the gas-phase addition CrO2Cl2 + SiH2Cl2 → CrO(SiH2ClO)Cl3 by ωB97X-D3(BJ) -> Hirshfeld charge on the Cr in the first reactant 0.70 e, Si-Cl distance (reacting bond in the second reactant) 2.04 Å, Si-Cl Mayer bond order (reacting bond in the second reactant) 1.18, Hirshfeld charge on the Si in the second reactant 0.35 e